Computed values

Crystal  Case  Theory  Remark  Shorter of the two W-F distances involved in the reaction at the transition state [Å]  Longer of the two reacting W-F distances at the TS [Å]  Saddle-point distance dTS between the reacting W atoms [Å]
clean (110) surface of tungsten  reaction WF6 → WF5* + F* at a full inhibitor layer of acetylacetone (enol) (bound by Hacac → C5H7O2* + ½ H2; 2.7 per nm²), less one molecule per cell,, surface cell area 1.48 nm²  r²SCAN+rVV10  an unconfirmed saddle  2.10  2.34  2.76